{"formula": "LaYZn₂As₂O₂", "sg": "P4mm", "case": "Cr incorporated on the Zn sublattice", "xc": "r2SCAN with HSE06 band edges", "remark": "further charges may be stable", "unpaired electrons (charge +1)": 3, "unpaired electrons (charge 0)": 4, "unpaired electrons (charge -1)": 5}
{"formula": "RbGe₃As₃", "sg": "Pnma", "case": "Ge vacancy, direct coordinates 0.41 0.25 0.74, Wyckoff symbol 4c", "xc": "r2SCAN+rVV10 with HSE06 band edges", "remark": "further charges may be stable", "unpaired electrons (charge +1)": 1, "unpaired electrons (charge 0)": 0.00, "unpaired electrons (charge -1)": 1, "unpaired electrons (charge -2)": 0.00}
{"formula": "SrBi₆O₄(PO₄)₄", "sg": "P1̄", "case": "Li incorporated on the Sr sublattice", "xc": "r2SCAN with HSE06 band edges", "remark": "further charges may be stable", "unpaired electrons (charge 0)": 1, "unpaired electrons (charge -1)": 0.00}
{"formula": "Sr₃Al₂As₄", "sg": "C2/c", "case": "As self-interstitial", "xc": "r2SCAN+rVV10 with HSE06 band edges", "unpaired electrons (charge +1)": 0.00, "unpaired electrons (charge 0)": 1, "unpaired electrons (charge -1)": 0.00}